Ga4S2SeTe [P1] | r²SCAN+D3(BJ) | computed smallest direct gap 1.437 eV
Ge2Nb2Ti [P4/mbm] | PET-OMat-S (machine-learned potential) | minimum optical phonon frequency ω_min at the Γ point (imaginary modes negative) 107.8 cm^-1
Al2IrMn2PtRh2 [P-4m2], P-4m2 site ordering, fraction of unlike pairs = 100% | DFT (r2SCAN) | cell length a 4.276 angstrom | unit-cell edge length c 6.055 angstrom | mass density 11.36 g/cm³ | mean distance to the closest neighbouring atom 2.609 angstrom
TaNb [Pmm2] | DFT (LDA) (remark: doubtful: it includes the strain energy of another functional's geometry) | formation energy from the elements 0.02 eV/atom
Ba3Mg2Cu2Bi4 [P-3m1], +2% biaxial strain in the (0001) plane | B1WC (remark: doubtful: the run may have ended in a false, metastable or unconverged electronic or spin state) | computed electronic band gap 0.30 eV
Cu2Fe4Ti5Zr [I4/mmm] | DFT (LDA) | average DOS within approximately ±0.4 eV of the Fermi level 0.918 states/eV per atom
AgCs2F6Rh [Fm-3m] | PET-MAD-S 1.6 (machine-learned potential) | bulk modulus K 53 GPa
Cd3Mg3Se4Te2 [P3m1] | DFT-PBEsol | minimum optical phonon frequency ω_min at the Γ point (imaginary modes negative) 19.84 cm^-1
Mg2O3Sr [Immm], in the BaMg2O3 lattice | mBJ | directional harmonic mean hole mass ⟨1/mh*⟩⁻¹ 1.171 m_e
Na2SSe [P6_3mc], under biaxial strain of +0.8% in the (10-10) plane | DFT (r2SCAN) | conduction-band effective mass 0.41 m_e
MoNi7 [P-6m2], under biaxial strain of -0.5% in the (0001) plane | EAM (force field) | energy difference ΔE with respect to the unstrained lattice 0.699 meV/atom | average in-plane stress (tensile positive) -1.957 GPa
AgAu8Si2 [C2/m] | DFT-PBEsol | computed electronic band gap 0.00 eV